Na3AlAs2 (space group Ibam, #72) was studied in vdW-DF3-opt2, where its formation enthalpy equals -0.54 eV per atom.